- nickel zinc germanide (NiZnGe) (space group Pmmm): GGA-PBEsol transverse wave speed cT in a polycrystalline solid 2.493 km s⁻¹, elastic Debye temperature θD 339.9 K
- CaAg2SiS4 (space group I222): GGA-PBEsol transverse wave speed cT in a polycrystalline solid 1.840 km s⁻¹, elastic Debye temperature θD 226.4 K